initially bare wurtzite-structure ZnO(10-10) in which each of 1.5 O per nm² has been replaced by 2 Br, removal of one surface atom as ZnBr2(g), 1.34 nm² cell
functional: r²SCAN+rVV10
remark: not checked against measurements; an upper bound
E_rem, lowest value among the sites found, any ligands sourced from the surface: 3.88 eV

H-adsorbed Cu(111) (θ = 18.2 H/nm², initially adsorbate-free surface), removal of one surface atom as CuH(g), 0.66 nm² cell
functional: RPBE//r²SCAN+rVV10
remark: not checked against measurements; an upper bound
E_rem, lowest value among the sites found, any ligands sourced from the surface: 2.93 eV

Si0.5Ge0.5(100)-2×1 with one H per dimer atom, post-adsorption of 4.9 HF/nm², removal of one surface atom as GeF4(g), 1.23 nm² cell
functional: rev-vdW-DF2//r²SCAN+rVV10
remark: not checked against measurements; a rebuilt layer, which a real surface needn't reach; an upper bound; one random arrangement of the alloy
E_rem, lowest value among the sites found, any ligands sourced from the surface: 4.78 eV

HBr-adsorbed Ge(100) (θ = 6.3 HBr/nm², clean starting surface: p(2×2), buckled dimers), removal of one surface atom as GeH2Br(g), 1.28 nm² cell
functional: r²SCAN+rVV10
remark: not checked against measurements; a rebuilt layer, which a real surface needn't reach; an upper bound
E_rem, lowest value among the sites found, any ligands sourced from the surface: 2.75 eV